Simulation summary

Calculations on Bi4HgS2I2 [C2/m] with HSE06 hybrid DFT yield a calculated band gap of 1.5 eV. With r2SCAN meta-GGA, we obtain for Li13Pb3 [R-3m] a formation energy of -0.3 eV/atom. With DFT (PBE), we obtain for BaPdSn [P2_13] a volume of 31 Å³/atom. Calculations on Ge2TeSe [R3m] with r2SCAN with independent particles and G0W0's gap, where absorption reaches 1 per μm (remark: by direct transitions alone, 0.54 eV above the indirect gap) yield a photon energy at which absorption reaches 1 per μm of 1.09 eV. With HSE06 hybrid DFT, we obtain for Li2BaSrBi2 [P-6m2] a calculated band gap of 1.0 eV. Calculations on MgGa2 [I4_1/amd] with r2SCAN, for the best-conducting or the mean polarisation yield an energy of the lowest plasmon for the best-conducting or the mean polarisation of 13.77 eV. With r2SCAN+rVV10, we obtain for BaPtBi [P2_13] a density of 9.44 g/cm³, an energy above competing phases of 67 meV/atom, a cohesive energy of 4.44 eV/atom and a states at Fermi level of 0.24 per eV per atom. Calculations on Tb2MgPd [Fm-3m] with r2SCAN meta-GGA yield a volume of 24 Å³/atom.